Calculated properties

[HSE06 on r2SCAN geometries] low-density non-crystalline InGaZnO4 (mass density 5.24 g/cm³), In atom (bonded to 5 O; 3.31 Å from the defect) at an O vacancy holding one H (charge +1; as H on metal; the missing O was bonded to 2 In and 2 Zn; nearest metals In at 2.2 Å, Zn at 2.3 Å, Zn at 3.2 Å, In at 3.3 Å and Ga at 3.5 Å) (remark: such values missed their lab check, which had only other elements; a learned potential made the glass; includes a lasting rearrangement of the glass): ¹¹⁵In quadrupole coupling C_Q (eQV_zz/h) = -335 MHz
[LAK on r2SCAN geometries] amorphous In-Ga-Zn oxide (In:Ga:Zn = 4:2:3), In atom (bonded to 5 O; 2.78 Å from the defect) at interstitial H (charge -1; as a hydroxyl; nearest metals In at 2.3 Å, In at 2.5 Å, Zn at 2.5 Å, In at 2.6 Å and In at 2.8 Å) (remark: such values missed their lab check, which had only other elements; a learned potential made the glass; metals trap two of the electrons, and in HSE06 such forms are almost never as stable as charge +1): ¹¹⁵In quadrupole coupling C_Q (eQV_zz/h) = 339 MHz
[r²SCAN] amorphous In-Ga-Zn-O (In:Ga:Zn = 2:1:1), In atom (bonded to 5 O; 3.30 Å from the defect) at interstitial H (charge +1; as a hydroxyl; nearest metals Zn at 2.5 Å, In at 2.7 Å, In at 2.8 Å, In at 3.2 Å and In at 3.2 Å) (remark: such values missed their lab check, which had only other elements; a learned potential made the glass): ¹¹⁵In quadrupole coupling C_Q (eQV_zz/h) = 212 MHz, EFG tensor asymmetry = 0.65
[HSE06 on r2SCAN geometries] amorphous In-Ga-Zn-O (In:Ga:Zn = 5:1:3), In atom (bonded to 6 O; 3.05 Å from the defect) at interstitial H (charge +1; as a hydroxyl; nearest metals In at 2.5 Å, In at 2.5 Å, In at 3.0 Å, In at 3.0 Å and In at 3.0 Å) (remark: such values missed their lab check, which had only other elements; a learned potential made the glass): ¹¹⁵In quadrupole coupling C_Q (eQV_zz/h) = -219 MHz
[HSE06 on r2SCAN geometries] amorphous In-Ga-Zn-O (In:Ga:Zn = 10:1:1), In atom (bonded to 7 O at 2.17 to 2.44 Å), pristine, quenched model 3 (remark: such values missed their lab check, which had only other elements; a learned potential made the glass): ¹¹⁵In quadrupole coupling C_Q (eQV_zz/h) = -125 MHz
[r²SCAN] amorphous In2O3, In atom (bonded to 7 O; 3.45 Å from the defect) at an O vacancy holding two H (charge +2; as one H on metal and a hydroxyl; the missing O was bonded to 4 In; nearest metals In at 2.1 Å, In at 2.5 Å, In at 2.8 Å, In at 2.9 Å and In at 3.5 Å) (remark: such values missed their lab check, which had only other elements; a learned potential made the glass): ¹¹⁵In quadrupole coupling C_Q (eQV_zz/h) = 102 MHz, EFG tensor asymmetry = 0.71
[r2SCAN with semicore states] amorphous In-Ga mixed oxide with a molar In-to-Ga ratio of 3:1, In atom (bonded to 5 O at 2.07 to 2.13 Å), pristine, quenched model 1 (remark: such values missed their lab check, which had only other elements; a learned potential made the glass): ¹¹⁵In quadrupole coupling C_Q (eQV_zz/h) = -79 MHz
[LAK on r2SCAN geometries] amorphous In-Ga mixed oxide with a molar In-to-Ga ratio of 2:1, In atom (bonded to 4 O; 2.48 Å from the defect) at an O vacancy holding two H (charge +2; as one H on metal and a hydroxyl; the missing O was bonded to 3 In and 1 Ga; nearest metals In at 2.1 Å, Ga at 2.1 Å, In at 2.4 Å, In at 2.6 Å and In at 3.3 Å) (remark: such values missed their lab check, which had only other elements; a learned potential made the glass): ¹¹⁵In quadrupole coupling C_Q (eQV_zz/h) = -209 MHz
[r²SCAN] amorphous In-Ga-Zn-O (In:Ga:Zn = 3:1:2), In atom (neighbours O at 2.07, 2.12, 2.15, 2.23 and 2.28 Å; nearest metal In at 3.28 Å; 3.01 Å from the defect) at an O vacancy (charge +2; the missing O was bonded to 3 In and 1 Zn; nearest metals Zn at 1.9 Å, In at 1.9 Å, In at 2.6 Å, In at 2.9 Å and In at 3.0 Å) (remark: such values missed their lab check, which had only other elements; a learned potential made the glass): ¹¹⁵In quadrupole coupling C_Q (eQV_zz/h) = 281 MHz, EFG tensor asymmetry = 0.36
[LAK on r2SCAN geometries] amorphous In-Ga-Zn-O (In:Ga:Zn = 1:3:2), In atom (bonded to 5 O; 3.75 Å from the defect) at interstitial H (charge +1; as a hydroxyl; nearest metals Ga at 2.5 Å, Zn at 2.7 Å, In at 2.8 Å, Ga at 3.4 Å and Ga at 3.4 Å) (remark: such values missed their lab check, which had only other elements; a learned potential made the glass): ¹¹⁵In quadrupole coupling C_Q (eQV_zz/h) = -304 MHz
[r²SCAN] amorphous In-Ga-Zn-O (In:Ga:Zn = 2:1:2), In atom (bonded to 6 O; 3.86 Å from the defect) at interstitial H (charge -1; as H on metal; nearest metals Zn at 1.8 Å, In at 1.8 Å, Zn at 3.0 Å, Ga at 3.0 Å and In at 3.0 Å) (remark: such values missed their lab check, which had only other elements; a learned potential made the glass; usually not the lowest form at this charge; includes a lasting rearrangement of the glass): ¹¹⁵In quadrupole coupling C_Q (eQV_zz/h) = 185 MHz, EFG tensor asymmetry = 0.58
[LAK on r2SCAN geometries] amorphous In-Zn mixed oxide with a molar In-to-Zn ratio of 1:1, In atom (bonded to 6 O at 2.11 to 2.46 Å), pristine, quenched model 3 (remark: such values missed their lab check, which had only other elements; a learned potential made the glass): ¹¹⁵In quadrupole coupling C_Q (eQV_zz/h) = 219 MHz